{"formula": "CaTa2O6", "sg": "Pm-3", "measured": "CaTa2O6 (phase not stated): band gap 4.0 eV", "xc": "HSE06", "theoretical electronic band gap [eV]": 4.02}